Computed values

At the r2SCAN+rVV10 level, RbCu4Se3 (space group P4/mmm) shows a polarised reflectance contrast ΔR at 633 nm of 0 points and a color coordinate difference a* − b* of -2.5.

At the DFT (r2SCAN) level, Sc4Se3S (space group Cmmm) shows a polarised reflectance contrast ΔR at 633 nm of 4 points, a mean interband contribution to Im ε between 800 and 2500 nm of 23.4, a mean absorption cross section per unit volume of a small sphere in water at wavelengths from 700 to 1350 nm of 8.1 μm² per μm³ and a mean absorption cross section per unit volume of a small sphere in water at wavelengths from 400 to 700 nm of 35.9 μm² per μm³.